Computed values

compound	space group	method	result
intermetallic HfZrTi	P-6m2, hexagonal	r2SCAN meta-GGA	principal component of the electric field gradient at the hafnium site -5.04 ×10²¹ V/m²; EFG asymmetry parameter η at the Hf site 0.00; modulus of the hafnium nuclear quadrupole coupling e²Qq/h 411 MHz; highest NQR transition frequency for Hf 88.1 MHz; principal component of the electric field gradient at the zirconium site -3.64 ×10²¹ V/m²; EFG asymmetry parameter η at the Zr site 0.00
C17H13ClN2O	P-1, triclinic	r²SCAN+rVV10	principal component of the electric field gradient at the oxygen site 20.3 ×10²¹ V/m²; EFG asymmetry parameter η at the O site 0.71; modulus of the oxygen nuclear quadrupole coupling e²Qq/h 12.6 MHz; highest NQR transition frequency for O 3.49 MHz; principal component of the electric field gradient at the chlorine site 34.9 ×10²¹ V/m²; EFG asymmetry parameter η at the Cl site 0.11
intermetallic Sc5Ni2In4	Pbam, orthorhombic	r2SCAN meta-GGA	principal component of the electric field gradient at the nickel site 4.38 ×10²¹ V/m²; EFG asymmetry parameter η at the Ni site 0.32; modulus of the nickel nuclear quadrupole coupling e²Qq/h 17.2 MHz; highest NQR transition frequency for Ni 8.74 MHz
intermetallic Ti2VNi12Al	P-6m2, hexagonal	r2SCAN meta-GGA	principal component of the electric field gradient at the titanium site -0.82 ×10²¹ V/m²; EFG asymmetry parameter η at the Ti site 0.00; modulus of the titanium nuclear quadrupole coupling e²Qq/h 4.91 MHz; highest NQR transition frequency for Ti 1.05 MHz; principal component of the electric field gradient at the vanadium site -1.40 ×10²¹ V/m²; EFG asymmetry parameter η at the V site 0.00
C12H8CuN8NiO4	C2/c, monoclinic	r²SCAN+rVV10	principal component of the electric field gradient at the copper site -9.63 ×10²¹ V/m²; EFG asymmetry parameter η at the Cu site 0.23; modulus of the copper nuclear quadrupole coupling e²Qq/h 51.2 MHz; highest NQR transition frequency for Cu 25.8 MHz; principal component of the electric field gradient at the nickel site -0.59 ×10²¹ V/m²; EFG asymmetry parameter η at the Ni site 0.07
Y2RhGe2 (yttrium rhodium germanide)	C2/m, monoclinic	r2SCAN meta-GGA	principal component of the electric field gradient at the rhodium site 8.41 ×10²¹ V/m²; EFG asymmetry parameter η at the Rh site 0.36
La4IrTeSe2	P2/m	r²SCAN+rVV10	principal component of the electric field gradient at the tellurium site 2.42 ×10²¹ V/m²; EFG asymmetry parameter η at the Te site 0.60
CuBr2·4H2O	P21/c, monoclinic	r²SCAN+U+rVV10	principal component of the electric field gradient at the copper site -12.9 ×10²¹ V/m²; EFG asymmetry parameter η at the Cu site 0.25; modulus of the copper nuclear quadrupole coupling e²Qq/h 68.5 MHz; highest NQR transition frequency for Cu 34.6 MHz; principal component of the electric field gradient at the bromine site 23.0 ×10²¹ V/m²; EFG asymmetry parameter η at the Br site 0.57
intermetallic Ta2Mn3Fe	P63/mmc, hexagonal	r2SCAN meta-GGA	principal component of the electric field gradient at the tantalum site 2.00 ×10²¹ V/m²; EFG asymmetry parameter η at the Ta site 0.15; modulus of the tantalum nuclear quadrupole coupling e²Qq/h 153 MHz; highest NQR transition frequency for Ta 32.8 MHz; principal component of the electric field gradient at the manganese site -2.29 ×10²¹ V/m²; EFG asymmetry parameter η at the Mn site 0.47
NaBr3 (sodium bromide)	Pnma, orthorhombic	r²SCAN+rVV10	principal component of the electric field gradient at the sodium site 0.84 ×10²¹ V/m²; EFG asymmetry parameter η at the Na site 0.36; modulus of the sodium nuclear quadrupole coupling e²Qq/h 2.11 MHz; highest NQR transition frequency for Na 1.08 MHz
Nb12NiAl3	Pmmm	r2SCAN meta-GGA	principal component of the electric field gradient at the nickel site 0.38 ×10²¹ V/m²; EFG asymmetry parameter η at the Ni site 0.07; modulus of the nickel nuclear quadrupole coupling e²Qq/h 1.48 MHz; highest NQR transition frequency for Ni 0.738 MHz
Na5H29I2O24	P-1, triclinic	r²SCAN+rVV10	principal component of the electric field gradient at the iodine site 10.2 ×10²¹ V/m²; EFG asymmetry parameter η at the I site 0.43; modulus of the iodine nuclear quadrupole coupling e²Qq/h 170 MHz; highest NQR transition frequency for I 49.2 MHz